Calculated properties

Calculations on the (100) surface of SrRuSi3 in I4mm (4.2 Å film) with PBEsol+DMFT yield a largest long-lived d-shell local moment in the paramagnetic state of 0.142 μ_B, a largest instantaneous d-electron local moment of 1.447 μ_B and a m*/m_band of 1.093.
With PBEsol+DMFT, we obtain for hexagonal Y-Ni-In compound Y₃NiIn₅ (101̄0) in P6̄2m (6.4 Å thick) a largest long-lived d-shell local moment in the paramagnetic state of 0.066 μ_B, a largest instantaneous d-electron local moment of 1.009 μ_B and a m*/m_band of 1.026.